r2SCAN+D3(BJ) predicts that MoSSe in Cm has a CBM effective mass of 0.71 m₀. PBE+D3 predicts that a sheet of SnHgSe₂ in Cm, no. 8 (4-layer-thick film) has a CBM effective mass of 0.22 m₀. DFT (PBE) predicts that SnGeSi14 in Cm (remark: doubtful: the gap is so narrow that the bands may be inverted) has a CBM effective mass of 0.26 m₀. DFT (PBEsol) predicts that HfZrTiGeO₈ in P222, no. 16 (remark: doubtful) has a CBM effective mass of 2.38 m₀. DFT-LDA gives Li₆VBr₂Cl₆ in Fm3̄m, no. 225 a CBM effective mass of 1.26 m₀. DFT (PBE) predicts that AlInGa₂Zn₂O₈ in Pm, no. 6 has a CBM effective mass of 0.24 m₀. r2SCAN meta-GGA gives Cs₂LiAgCl₄ in P4mm, no. 99 a CBM effective mass of 0.40 m₀. GLLB-SC gives AuAsP₂Se₇ in C2, no. 5 a CBM effective mass of 0.44 m₀. SCAN predicts that CsCrAs₂Te₇ in C2, no. 5 (remark: doubtful) has a CBM effective mass of 0.26 m₀. GLLB-SC gives Sn₃SSe₅ in R3, no. 146 a CBM effective mass of 0.30 m₀. DFT (PBEsol) gives Al₅InP₃As₃ in Pm, no. 6 a CBM effective mass of 0.32 m₀. DFT (PBE) gives Mg₂Sc₂InGaC₄ in I4̄2m, no. 121 a CBM effective mass of 0.22 m₀. vdW-DF-cx gives Sc₂InGa₂N₅ in Cm, no. 8 a CBM effective mass of 0.20 m₀. DFT-LDA gives LiNbO3 in C2/m a CBM effective mass of 1.21 m₀. DFT-LDA gives a sheet of Bi₂Te₂S in R3̄m, no. 166 (layer number N = 1) a CBM effective mass of 0.08 m₀. DFT (PBEsol) predicts that InGaAl₃Sb₅ in Cm, no. 8 has a CBM effective mass of 0.05 m₀. rVV10 predicts that HfGeW₂O₁₀ in Pmm2, no. 25 (remark: doubtful: the gap is so narrow that the bands may be inverted) has a CBM effective mass of 0.29 m₀. r2SCAN meta-GGA predicts that Sb₈Se₃S₉ in Pm, no. 6 has a CBM effective mass of 0.44 m₀. PBE+D3(BJ) predicts that H4MgCdO4 in C2/m has a CBM effective mass of 0.37 m₀. PW91 gives Li₂PtH₄ in I4/mmm, no. 139 a CBM effective mass of 0.36 m₀. optB88-vdW predicts that Sn5S7Se3 in Cm (remark: doubtful) has a CBM effective mass of 0.44 m₀. r2SCAN+D3(BJ) predicts that SrZnOS in Cmcm, no. 63 has a CBM effective mass of 0.41 m₀. DFT (PBE) predicts that K2NaLiAu4S4 in Imm2 (remark: doubtful) has a CBM effective mass of 1.55 m₀. PBE+D3 predicts that a sheet of In₆Se₅S in Cm, no. 8 (2-layer-thick film) has a CBM effective mass of 0.16 m₀. DFT-LDA predicts that Cs₂SnBr₃I₃ in Fmm2, no. 42 has a CBM effective mass of 0.31 m₀. DFT (PBE) predicts that HfZrSiGeO₈ in I4̄m2, no. 119 has a CBM effective mass of 0.76 m₀. RPBE predicts that ScInAl₂N₄ in Pm, no. 6 has a CBM effective mass of 0.26 m₀. DFT-LDA predicts that MgCd₄ZnSe₅S in Pm, no. 6 has a CBM effective mass of 0.09 m₀. DFT (PBE) predicts that Cd8Se4TeS3 in R3m has a CBM effective mass of 0.07 m₀. r2SCAN meta-GGA predicts that PbSrSn₂O₆ in P4/mmm, no. 123 has a CBM effective mass of 0.26 m₀. r2SCAN+D3(BJ) predicts that Bi₂Sb₂Se₃Te₃ in Pm, no. 6 (remark: doubtful: the gap is so narrow that the bands may be inverted) has a CBM effective mass of 0.21 m₀. GLLB-SC predicts that a sheet of Ga2TeSe in P63mc (3 layers) (remark: doubtful) has a CBM effective mass of 0.16 m₀.